{"formula": "Sn3PbGe4Si4", "sg": "No. 1", "xc": "MACE-MPA-0 (machine-learned potential)", "atomic volume [Å3/atom]": 26.0}